Computed values

Within r²SCAN, copper on the gallium site at the undissociated screw dislocation in GaAs (gallium(III) arsenide) (F$\bar{4}$3m) (Burgers vector 1/2⟨110⟩, line along ⟨110⟩, core structure: glide set, reconstructed with a double period, one defect per 16.0 Å of line) (remark: this method missed its lab check in Si) is found to have a dislocation binding energy for a Fermi level 0.14 eV above the valence band maximum, positive if attractive of 0.98 eV and a dislocation binding energy for a Fermi level 0.79 eV above the valence band maximum, positive if attractive of 0.42 eV.

C vacancy at the Si-core 90° basal Shockley partial in SiC (silicon carbide) (P6$_{3}$mc) (4H polytype, Burgers vector 1/3⟨1-100⟩, line along ⟨11-20⟩, glide plane (0001), core structure: glide set, with the single-period reconstruction, one defect per 12.3 Å of line) was studied in r²SCAN (remark: this method missed its lab check in Si; may include the metastable core's own relaxation), where its binding energy to the dislocation (positive = attractive) for a mid-gap Fermi level, charge state 0 at the core and +2 in the bulk equals 2.87 eV, its binding energy to the dislocation in charge state +2 (positive = attractive) equals 1.72 eV, its binding energy to the dislocation in charge state +1 (positive = attractive) equals 2.33 eV, its binding energy to the dislocation in charge state 0 (positive = attractive) equals 2.93 eV and its binding energy to the dislocation in charge state -1 (positive = attractive) equals 3.31 eV.